Relaxed structures from a DFT study of Sc on Ga's site at the threading screw (c-type) dislocation in GaN (P63mc)

They can include metastable forms and reference structures, such as a clean host or a free molecule. Learned potentials proposed many of the starting structures, and made any amorphous part.

The defect in the dipole's cell (Ga335N336Sc), relaxed in r2SCAN:
672
Lattice="17.5781 -19.2567 2.5678 20.6375 19.2567 -2.5087 0 0 10.3674" pbc="T T T"
N 15.386 13.287 -1.388
N 16.969 10.53 -1.338
N 23.313 10.563 -1.302
N 24.895 13.328 -1.29
N 20.139 10.552 -1.241
N 18.546 13.314 -1.185
N 21.721 13.324 -1.158
N 23.292 16.093 -0.988
Ga 13.75 8.696 -0.921
Ga 26.522 8.728 -0.885
N 20.117 16.085 -0.942
Ga 15.348 11.446 -0.8
Ga 15.344 5.948 -0.66
Ga 24.922 5.987 -0.675
Ga 16.942 8.7 -0.684
Ga 23.329 8.728 -0.665
Ga 24.925 11.476 -0.73
Ga 20.135 8.717 -0.597
Ga 18.535 11.46 -0.617
Ga 21.731 11.47 -0.595
Ga 16.932 14.211 -0.57
Ga 18.541 5.962 -0.509
Ga 21.732 5.979 -0.511
Ga 20.126 14.213 -0.456
Ga 23.321 14.221 -0.507
N 4.248 3.239 -0.251
Ga 16.952 3.212 -0.328
Ga 20.142 3.225 -0.278
Ga 23.323 3.244 -0.342
Ga 18.519 16.958 -0.232
Ga 21.704 16.964 -0.22
Ga 12.196 0.461 0.018
Ga 15.383 0.466 -0.01
Ga 18.565 0.471 0.003
Ga 21.733 0.484 0.012
Ga 24.873 0.515 -0.01
N 32.806 3.21 0.015
N 7.494 3.228 0.057
N 9.262 0.387 0.233
Ga 2.632 2.287 0.234
Ga 23.359 -2.264 0.377
Ga 5.827 2.285 0.353
Ga 34.457 2.261 0.395
Ga 13.823 -2.284 0.48
N 9.052 5.947 0.498
N 31.229 5.964 0.483
Ga 26.512 -2.263 0.584
Ga 31.248 2.254 0.674
N 29.571 3.208 0.66
N 10.62 8.7 0.689
N 29.657 8.73 0.739
Ga 24.97 -5.028 0.766
N 8.947 -3.147 0.776
N 10.739 3.211 0.805
N 7.429 -5.926 0.92
Ga 12.242 -5.023 0.908
Ga 10.633 -2.244 0.937
Ga 9.05 2.383 0.87
Ga 7.394 5.029 0.87
Ga 32.872 5.019 0.86
N 28.064 5.966 0.935
N 12.222 5.942 0.968
N 13.793 8.695 1.035
Ga 10.65 -7.771 1.142
Ga 8.986 7.776 1.144
N 26.486 8.732 1.07
Ga 28.123 -5.018 1.156
N 31.413 -3.187 1.164
N 15.392 11.44 1.154
N 24.899 11.496 1.225
N 5.813 -3.165 1.316
N 26.481 3.188 1.342
Ga 29.712 5.023 1.323
N 15.372 5.919 1.297
N 24.9 5.96 1.28
N 16.964 8.686 1.27
N 23.313 8.723 1.289
N 18.553 11.465 1.337
Ga 29.738 -7.791 1.435
Ga 9.062 -4.985 1.363
N 13.8 3.135 1.436
Ga 10.583 5.021 1.387
N 18.551 5.933 1.446
N 21.729 5.949 1.444
N 20.138 8.707 1.357
N 21.725 11.481 1.358
N 16.977 14.228 1.385
N 23.309 14.252 1.448
Ga 7.478 -7.771 1.5
N 34.525 -3.164 1.529
Sc 29.658 -2.099 1.454
Ga 12.164 7.784 1.532
Ga 28.115 7.804 1.549
N 20.138 14.237 1.497
N 16.971 3.165 1.629
N 23.328 3.186 1.615
Ga 13.757 10.533 1.642
Ga 31.337 -5.037 1.683
N 7.162 -0.372 1.663
N 28.241 0.388 1.742
N 20.152 3.179 1.678
Ga 26.523 10.566 1.718
N 18.55 16.995 1.721
N 21.714 17.002 1.734
Ga 5.876 -5.032 1.786
N 4.163 -0.391 1.807
Ga 26.525 5.065 1.82
Ga 15.347 7.78 1.837
Ga 15.37 13.256 1.841
Ga 7.396 -2.254 1.889
N 1.022 -0.409 1.858
N 32.863 -0.358 1.891
N 36.065 -0.409 1.931
N 15.413 0.394 1.946
Ga 28.106 2.319 1.855
Ga 13.751 5.025 1.865
Ga 24.929 7.814 1.85
Ga 16.951 10.526 1.892
Ga 23.333 10.561 1.928
Ga 24.928 13.318 1.938
N 12.25 0.288 1.974
N 18.587 0.418 1.959
N 21.773 0.426 1.969
N 24.976 0.419 1.954
Ga 18.544 7.79 1.997
Ga 21.737 7.806 2.002
Ga 20.139 10.547 1.989
Ga 18.542 13.288 2.043
N 29.593 -0.128 2.118
Ga 12.229 2.217 2.052
Ga 16.949 5.04 2.096
Ga 23.336 5.062 2.085
Ga 21.733 13.302 2.071
Ga 4.249 -2.28 2.189
Ga 32.901 -2.292 2.163
N 2.62 2.35 2.19
Ga 20.144 5.051 2.162
Ga 23.322 16.057 2.239
N 15.395 -16.03 2.313
N 18.61 -16.024 2.254
N 17.016 -2.337 2.276
N 20.208 -2.326 2.258
N 23.416 -2.32 2.338
Ga 8.805 0.342 2.308
Ga 15.38 2.287 2.315
Ga 24.935 2.319 2.285
N 5.805 2.378 2.302
Ga 20.128 16.041 2.286
N 13.836 -2.362 2.432
Ga 18.562 2.299 2.395
Ga 21.749 2.31 2.395
N 34.449 2.349 2.355
N 17.001 -13.29 2.505
N 20.212 -13.286 2.51
N 18.613 -5.071 2.481
N 21.813 -5.063 2.526
N 18.609 -10.549 2.605
N 17.011 -7.813 2.628
N 20.213 -7.808 2.612
N 15.418 -5.081 2.582
N 26.667 -2.33 2.575
Ga 2.601 0.461 2.592
Ga 5.716 0.473 2.585
N 13.79 -13.292 2.66
N 23.425 -13.292 2.689
N 15.403 -10.553 2.685
N 21.816 -10.548 2.68
N 23.415 -7.802 2.747
N 25.013 -5.05 2.724
Ga 17.005 -0.454 2.698
Ga 20.182 -0.445 2.7
Ga 23.37 -0.431 2.727
Ga 34.481 0.445 2.699
Ga 37.655 0.453 2.673
Ga 31.381 0.614 2.734
N 31.252 2.487 2.662
Ga 17.015 -16.975 2.807
N 13.812 -7.817 2.795
Ga 13.845 -0.46 2.751
Ga 26.573 -0.423 2.751
N 8.965 2.269 2.826
N 7.423 5.058 2.823
N 32.858 5.1 2.814
N 25.016 -10.555 2.91
N 12.2 -10.539 2.913
N 12.232 -5.092 2.86
N 10.678 -2.423 2.897
N 26.603 -7.804 3.026
Ga 18.615 -3.202 2.975
Ga 21.804 -3.19 3.009
Ga 4.203 3.211 2.976
Ga 15.418 -14.228 3.131
Ga 18.608 -14.222 3.061
Ga 21.793 -14.222 3.146
N 10.609 -7.772 3.1
N 28.206 -5.062 3.128
Ga 15.443 -3.211 3.065
Ga 10.716 -0.536 3.105
N 9.033 7.764 3.102
Ga 17.017 -11.472 3.238
Ga 20.202 -11.467 3.238
Ga 17.028 -5.962 3.201
Ga 20.209 -5.952 3.177
Ga 25.014 -3.167 3.174
Ga 32.898 3.228 3.245
Ga 15.431 -8.72 3.342
Ga 18.614 -8.713 3.254
Ga 21.798 -8.708 3.317
Ga 23.393 -5.942 3.3
N 9.01 -4.992 3.324
Ga 7.378 3.178 3.27
N 10.628 4.969 3.349
N 29.634 5.046 3.282
Ga 13.828 -11.47 3.391
Ga 23.384 -11.47 3.398
N 29.788 -7.803 3.393
Ga 13.853 -5.975 3.383
Ga 12.302 -3.241 3.363
Ga 24.975 -8.715 3.53
N 7.433 -7.755 3.457
N 29.953 -2.46 3.496
N 12.206 7.749 3.49
N 28.068 7.8 3.506
Ga 12.239 -8.705 3.572
Ga 26.56 -5.955 3.589
N 31.42 -5.081 3.635
N 13.794 10.524 3.598
Ga 10.651 -11.468 3.686
Ga 10.655 -5.934 3.727
N 5.844 -4.981 3.744
Ga 28.221 -3.243 3.718
Ga 8.98 5.923 3.722
Ga 31.293 5.952 3.708
N 26.488 10.566 3.673
N 7.428 -2.173 3.848
N 27.968 2.267 3.807
N 13.797 4.984 3.823
N 26.463 5.047 3.775
N 15.379 7.761 3.793
N 24.896 7.805 3.804
N 16.968 10.533 3.845
N 15.382 13.299 3.794
Ga 9.064 -8.695 3.903
Ga 28.152 -8.717 3.86
Ga 29.642 3.224 3.89
N 18.554 7.779 3.95
Ga 10.574 8.696 3.916
N 20.139 10.552 3.942
N 23.313 10.563 3.882
N 24.895 13.329 3.894
Ga 29.756 -5.973 4.019
Ga 9.079 -3.166 3.98
N 12.242 2.175 3.996
Ga 10.565 3.136 3.998
N 23.306 5.04 4.038
N 21.726 7.795 3.955
Ga 29.703 8.722 3.966
N 18.546 13.313 3.998
N 21.721 13.324 4.026
Ga 7.478 -5.931 4.147
N 32.991 -2.26 4.113
N 4.254 -2.234 4.145
Ga 29.75 -0.675 4.142
N 16.968 5.011 4.05
N 20.14 5.027 4.115
N 24.876 2.285 4.236
Ga 12.155 5.929 4.195
Ga 28.108 5.977 4.165
N 20.116 16.083 4.242
N 23.292 16.093 4.196
N 15.383 2.246 4.269
N 18.559 2.264 4.349
N 21.728 2.276 4.349
Ga 13.751 8.695 4.263
Ga 26.521 8.73 4.299
Ga 31.396 -3.301 4.41
Ga 15.347 11.45 4.383
Ga 5.896 -3.177 4.541
N 2.644 0.501 4.544
N 5.848 0.534 4.517
Ga 15.344 5.948 4.523
Ga 24.921 5.989 4.51
Ga 16.942 8.701 4.5
Ga 23.329 8.728 4.519
Ga 24.925 11.477 4.454
N 37.675 0.492 4.627
Ga 26.508 3.259 4.573
Ga 20.135 8.717 4.587
Ga 18.536 11.459 4.567
Ga 21.73 11.47 4.589
Ga 16.934 14.207 4.617
N 13.776 -0.509 4.707
N 16.977 -0.491 4.652
N 20.158 -0.482 4.654
N 23.315 -0.477 4.68
N 26.403 -0.478 4.708
N 31.329 0.439 4.677
N 34.502 0.487 4.653
Ga 13.743 3.198 4.658
Ga 18.541 5.963 4.675
Ga 21.732 5.979 4.673
Ga 20.126 14.212 4.728
Ga 23.321 14.221 4.677
N 17.008 -16.917 4.764
Ga 34.525 -3.229 4.752
Ga 23.324 3.245 4.842
N 18.6 -3.227 4.929
Ga 7.505 -0.405 4.902
Ga 28.009 0.513 4.925
N 4.249 3.238 4.933
Ga 16.953 3.212 4.856
Ga 20.143 3.225 4.906
N 18.606 -14.175 5.015
N 15.393 -3.232 5.021
N 21.805 -3.223 4.965
Ga 4.257 -0.45 5.041
Ga 18.517 16.955 4.951
Ga 21.703 16.964 4.963
N 15.408 -14.178 5.086
N 21.802 -14.168 5.099
N 20.213 -5.964 5.131
N 25.019 -3.218 5.134
Ga 1.058 -0.462 5.086
Ga 32.904 -0.501 5.094
N 10.464 -0.407 5.086
N 17.008 -11.442 5.192
N 20.209 -11.439 5.191
N 18.611 -8.703 5.207
N 17.006 -5.967 5.155
Ga 36.09 -0.475 5.155
Ga 12.197 0.461 5.202
Ga 15.384 0.466 5.174
Ga 18.567 0.47 5.187
Ga 21.737 0.483 5.196
Ga 24.879 0.516 5.175
N 7.495 3.227 5.241
N 32.822 3.221 5.204
N 13.808 -11.435 5.345
N 15.406 -8.702 5.296
N 21.816 -8.705 5.271
N 13.796 -5.963 5.339
N 23.421 -5.965 5.257
N 12.167 -3.206 5.327
N 23.411 -11.452 5.352
N 9.262 0.386 5.417
Ga 2.633 2.287 5.417
Ga 15.423 -16.058 5.539
Ga 18.604 -16.05 5.482
N 12.2 -8.7 5.528
N 25.015 -8.722 5.486
N 26.619 -5.966 5.546
Ga 17.007 -2.284 5.504
Ga 20.194 -2.279 5.484
Ga 5.828 2.284 5.536
N 10.609 -11.458 5.643
Ga 23.382 -2.265 5.556
Ga 34.466 2.262 5.58
Ga 17.015 -13.301 5.734
Ga 20.196 -13.296 5.739
N 10.591 -5.934 5.686
Ga 18.612 -5.035 5.711
N 28.249 -3.181 5.668
Ga 13.824 -2.284 5.664
N 9.052 5.946 5.682
N 31.233 5.965 5.667
Ga 18.609 -10.544 5.835
N 28.201 -8.731 5.818
Ga 20.206 -7.788 5.842
Ga 15.426 -5.038 5.812
Ga 21.799 -5.03 5.755
Ga 26.56 -2.241 5.79
Ga 31.265 2.243 5.839
N 29.59 3.207 5.839
Ga 13.842 -13.29 5.888
Ga 23.377 -13.304 5.915
Ga 15.428 -10.543 5.915
Ga 21.794 -10.544 5.909
N 9.02 -8.698 5.86
Ga 17.02 -7.79 5.859
N 10.62 8.698 5.873
N 29.657 8.73 5.923
Ga 13.834 -7.79 6.025
Ga 23.391 -7.788 5.976
N 29.801 -5.962 5.975
Ga 24.982 -5.022 5.953
N 8.947 -3.146 5.96
N 10.739 3.211 5.989
Ga 32.876 5.022 6.044
Ga 24.979 -10.558 6.138
Ga 12.24 -10.542 6.14
N 7.429 -5.925 6.104
Ga 12.243 -5.023 6.091
Ga 10.633 -2.244 6.121
Ga 9.05 2.383 6.054
Ga 7.394 5.029 6.053
N 28.068 5.963 6.12
N 12.222 5.941 6.152
N 13.793 8.693 6.219
Ga 10.65 -7.769 6.326
Ga 26.567 -7.791 6.252
Ga 28.152 -5.024 6.349
N 31.382 -3.168 6.345
Ga 8.986 7.775 6.328
N 26.487 8.731 6.254
N 15.392 11.438 6.336
N 24.9 11.496 6.409
Ga 9.063 -4.984 6.547
N 5.813 -3.165 6.5
N 26.499 3.173 6.53
Ga 29.716 5.018 6.504
N 15.372 5.918 6.48
N 24.905 5.955 6.465
N 16.965 8.685 6.454
N 20.139 8.707 6.541
N 23.314 8.721 6.473
N 18.553 11.465 6.521
N 21.725 11.48 6.542
Ga 29.741 -7.795 6.622
N 13.8 3.135 6.619
Ga 10.583 5.021 6.571
N 18.552 5.932 6.629
N 21.73 5.948 6.628
N 16.975 14.226 6.571
N 23.308 14.252 6.632
Ga 7.478 -7.77 6.683
N 34.52 -3.171 6.71
Ga 29.732 -2.22 6.719
Ga 12.164 7.783 6.716
Ga 28.116 7.802 6.732
N 20.137 14.237 6.681
N 7.162 -0.372 6.847
N 16.972 3.165 6.813
N 23.332 3.184 6.798
Ga 13.757 10.532 6.826
Ga 31.328 -5.041 6.868
N 28.237 0.357 6.905
N 20.153 3.179 6.862
Ga 26.523 10.565 6.901
N 18.546 16.994 6.904
N 21.712 17.002 6.918
Ga 5.876 -5.031 6.969
N 1.023 -0.41 7.042
N 4.163 -0.392 6.991
Ga 28.132 2.294 7.033
Ga 13.751 5.025 7.049
Ga 26.531 5.056 7.003
Ga 15.347 7.78 7.021
Ga 24.931 7.811 7.034
Ga 15.37 13.251 7.028
Ga 7.396 -2.253 7.073
N 32.889 -0.38 7.064
N 36.07 -0.413 7.114
N 15.412 0.394 7.13
N 18.587 0.418 7.143
N 24.974 0.414 7.139
Ga 16.951 10.524 7.076
Ga 23.333 10.56 7.112
Ga 24.928 13.318 7.122
N 29.53 -0.289 7.232
N 12.25 0.288 7.157
N 21.772 0.426 7.153
Ga 12.229 2.217 7.235
Ga 18.545 7.79 7.18
Ga 21.738 7.805 7.186
Ga 20.139 10.547 7.173
Ga 18.541 13.287 7.228
Ga 32.905 -2.298 7.348
Ga 16.95 5.04 7.279
Ga 20.145 5.051 7.346
Ga 23.338 5.06 7.269
Ga 21.733 13.302 7.255
N 18.612 -16.023 7.437
Ga 4.248 -2.28 7.373
N 20.204 -2.326 7.44
N 2.619 2.35 7.373
Ga 23.321 16.057 7.423
N 15.401 -16.028 7.496
N 17.014 -2.337 7.459
N 23.404 -2.323 7.515
Ga 8.805 0.342 7.492
Ga 15.38 2.287 7.499
Ga 24.939 2.314 7.467
N 34.448 2.339 7.54
N 5.805 2.378 7.486
Ga 20.126 16.042 7.47
N 13.835 -2.362 7.615
Ga 18.563 2.3 7.579
Ga 21.75 2.309 7.579
N 17.003 -13.289 7.689
N 20.212 -13.286 7.693
N 18.612 -5.072 7.665
N 21.81 -5.065 7.71
N 13.794 -13.288 7.845
N 18.609 -10.549 7.788
N 17.011 -7.813 7.812
N 20.212 -7.808 7.796
N 15.418 -5.081 7.766
N 26.628 -2.34 7.761
Ga 2.601 0.46 7.776
Ga 5.716 0.473 7.768
N 31.24 2.417 7.832
N 23.425 -13.293 7.872
N 15.404 -10.551 7.87
N 21.815 -10.549 7.863
N 23.412 -7.806 7.93
N 25.008 -5.058 7.908
Ga 13.845 -0.46 7.934
Ga 17.004 -0.454 7.881
Ga 20.18 -0.445 7.883
Ga 23.367 -0.434 7.909
Ga 26.571 -0.428 7.936
Ga 34.489 0.439 7.886
Ga 31.396 0.545 7.885
Ga 37.657 0.451 7.857
Ga 17.018 -16.974 7.991
N 13.812 -7.816 7.979
N 12.232 -5.092 8.043
N 8.964 2.269 8.01
N 7.422 5.057 8.007
N 32.85 5.078 8
N 25.015 -10.559 8.093
N 12.201 -10.538 8.097
N 10.678 -2.423 8.081
Ga 18.608 -14.222 8.245
N 26.598 -7.813 8.207
Ga 15.442 -3.211 8.248
Ga 18.613 -3.202 8.158
Ga 21.796 -3.192 8.191
Ga 4.202 3.21 8.16
Ga 15.42 -14.227 8.315
Ga 21.793 -14.223 8.33
N 10.609 -7.772 8.284
N 28.199 -5.097 8.293
Ga 10.716 -0.536 8.289
N 9.032 7.762 8.286
Ga 17.017 -11.471 8.422
Ga 20.202 -11.467 8.422
Ga 18.614 -8.713 8.438
Ga 17.027 -5.962 8.385
Ga 20.207 -5.953 8.361
Ga 24.984 -3.174 8.357
Ga 32.879 3.199 8.419
Ga 15.431 -8.72 8.526
Ga 21.796 -8.71 8.501
Ga 23.388 -5.948 8.484
N 9.01 -4.992 8.508
Ga 12.301 -3.241 8.547
Ga 7.377 3.177 8.453
N 10.628 4.968 8.533
N 29.635 5.028 8.466
Ga 13.83 -11.468 8.575
Ga 23.383 -11.472 8.582
N 7.433 -7.755 8.641
N 29.787 -7.806 8.579
Ga 13.853 -5.975 8.567
Ga 24.972 -8.72 8.713
N 29.912 -2.5 8.682
N 12.206 7.748 8.674
N 28.069 7.794 8.689
Ga 12.239 -8.705 8.755
Ga 26.553 -5.968 8.774
N 31.417 -5.093 8.817
Ga 28.148 -3.268 8.848
N 13.791 10.525 8.782
Ga 10.652 -11.467 8.869
Ga 10.655 -5.934 8.91
N 5.844 -4.981 8.928
Ga 8.98 5.922 8.906
Ga 31.291 5.944 8.892
N 26.488 10.564 8.857
Ga 28.15 -8.719 9.044
N 7.428 -2.172 9.032
N 27.961 2.24 8.992
N 13.797 4.983 9.007
N 26.464 5.04 8.958
N 15.378 7.761 8.976
N 24.897 7.802 8.988
Ga 9.064 -8.695 9.087
Ga 29.629 3.207 9.077
N 18.555 7.778 9.133
N 21.726 7.795 9.139
Ga 10.573 8.695 9.1
Ga 29.703 8.719 9.15
Ga 29.747 -5.975 9.209
Ga 9.079 -3.166 9.164
Ga 29.701 -0.692 9.232
N 12.242 2.175 9.18
Ga 10.565 3.135 9.181
N 16.967 5.011 9.234
N 23.306 5.04 9.222
Ga 7.478 -5.931 9.331
N 32.984 -2.267 9.294
N 4.254 -2.233 9.329
N 20.14 5.027 9.299
Ga 28.108 5.971 9.348
N 24.872 2.282 9.418
Ga 12.154 5.929 9.379
N 15.383 2.246 9.453
N 18.558 2.265 9.533
N 21.726 2.276 9.532
Ga 31.395 -3.316 9.593
Ga 5.895 -3.177 9.725
N 2.643 0.5 9.728
N 5.847 0.534 9.701
N 16.976 -0.491 9.836
N 20.155 -0.482 9.837
N 31.291 0.389 9.833
N 34.488 0.481 9.84
N 37.67 0.491 9.811
Ga 13.743 3.198 9.842
Ga 26.505 3.251 9.753
N 17.007 -16.918 9.948
Ga 34.52 -3.229 9.94
N 13.776 -0.51 9.891
N 23.309 -0.478 9.862
N 26.396 -0.483 9.898
N 18.594 -3.228 10.113
N 21.789 -3.225 10.147
Ga 7.505 -0.405 10.085
Ga 28.008 0.492 10.135
N 18.604 -14.176 10.199
N 15.39 -3.233 10.205
Ga 4.256 -0.45 10.225
N 15.406 -14.182 10.27
N 21.801 -14.169 10.283
N 17.004 -5.968 10.339
N 20.208 -5.966 10.315
N 24.969 -3.228 10.315
Ga 1.055 -0.462 10.27
Ga 32.885 -0.504 10.283
Ga 36.083 -0.476 10.341
N 10.463 -0.407 10.27
N 17.006 -11.444 10.375
N 20.208 -11.44 10.375
N 18.609 -8.705 10.391
N 23.41 -5.971 10.44
N 23.408 -11.455 10.536
N 13.805 -11.443 10.53
N 15.404 -8.706 10.48
N 21.812 -8.708 10.455
N 13.795 -5.964 10.523
N 12.166 -3.207 10.51
Ga 15.419 -16.061 10.723
Ga 18.603 -16.051 10.665
N 12.199 -8.703 10.712
N 25.009 -8.73 10.669
N 26.6 -5.987 10.732
Ga 17.004 -2.284 10.689
Ga 20.186 -2.279 10.669
N 10.608 -11.465 10.827
N 28.124 -3.244 10.758
Ga 17.013 -13.303 10.918
Ga 20.194 -13.297 10.923
N 10.59 -5.935 10.87
Ga 18.609 -5.036 10.894
Ga 21.793 -5.032 10.939
Ga 18.608 -10.545 11.019
N 9.02 -8.7 11.043
N 28.198 -8.734 11.001
Ga 17.018 -7.792 11.043
Ga 20.203 -7.789 11.026
Ga 15.425 -5.039 10.996
Ga 13.834 -13.301 11.07
Ga 23.376 -13.306 11.099
Ga 15.425 -10.547 11.099
Ga 21.792 -10.546 11.093
Ga 13.832 -7.792 11.209
Ga 23.388 -7.792 11.159
N 29.787 -5.955 11.166
Ga 24.976 -10.562 11.322
Ga 12.238 -10.546 11.324
Ga 26.56 -7.801 11.436
